The point defect As_Sb in ordered Ga0.5Al0.5P0.75Sb0.25 in R3m, No. 160 (1-in-4 replacement) was studied in PET-MAD-S 1.6 (machine-learned potential), where its substitutional energy equals -1.0 eV. Within PBEsol, Fe substituting for Ga in wurtzite GaN in P63mc (1 in 24) is found to have a substitutional energy of 2.2 eV. The point defect Sb_Ta in ZrTaNb2N4 in P3m1, No. 156 (1-in-4 replacement) was studied in PET-OMat-S (machine-learned potential), where its substitutional energy equals 5.7 eV. Within PBEsol+D3(BJ), the point defect Ge_As (next to 3 Ga and 1 In) in InGa2As3 in Imm2, No. 44 (1-in-15 replacement) (remark: doubtful: it includes the strain energy of another functional's geometry) is found to have a substitutional energy of 1.1 eV. Within PET-OMat-S+D3(BJ) (machine-learned potential), Ge substituting for Sb in Al4PAs2Sb in Pm (1 in 4) is found to have a substitutional energy of 0.5 eV. The point defect P_S (next to 3 Zr) in ZrMoS4 in P-6m2, No. 187 (doped at 1 in 16, biaxially strained by -1.6% in the (0001) plane) was studied in r²SCAN+D3(BJ)-ATM, where its substitutional energy equals 2.8 eV. Within PBE+D3(BJ), the point defect P_S (site 1 of 2) in ordered AlSe0.5S0.5 in R3m, No. 160 (1-in-8 replacement) is found to have a substitutional energy of 2.2 eV. Within MACE-MPA-0 (machine-learned potential), the point defect Zr_Ta in Ta in Im-3m, No. 229 (1-in-32 replacement) is found to have a substitutional energy of 0.5 eV. Within PBE, Ga substituting for Co in CoCl2 in I-42d (1 in 10) is found to have a substitutional energy of -0.7 eV. Within PET-OMat-S (machine-learned potential), the point defect Ta_Hf (site 2 of 2) in ordered HfGe0.5Si0.5O4 in C2, No. 5 (1-in-4 replacement) is found to have a substitutional energy of 3.4 eV. The point defect N_O (site 1 of 5) in ordered W0.75Mo0.25O3 in Amm2, No. 38 (1-in-24 replacement) was studied in PBE, where its substitutional energy equals 4.6 eV. Within PET-OMat-S (machine-learned potential), the point defect In_Ca in Pd5CaSe in P4/mmm, No. 123 (1-in-4 replacement) is found to have a substitutional energy of 0.4 eV.